LiCd2GaO4 (I-42m) was studied in DFT (PBEsol), where its incompressibility equals 89 GPa. NbIr2 (I4_1/amd) was studied in hybrid DFT (HSE06), where its atomic volume equals 15.7 A^3/atom. SrLa2Zn3 (P4/mmm) (at the lattice parameters of CaLa2Zn3) was studied in N12, where its calculated band-gap energy equals 0.00 eV. NbCoNiAl (F-43m) (under 6 GPa) was studied in hybrid DFT (HSE06), where its DOS near E_F (about ±0.2 eV) equals 0.396 states/eV per atom, its spin polarization around the Fermi energy equals -3.01 % and its largest atomic spin magnetic moment equals 1.778 μB.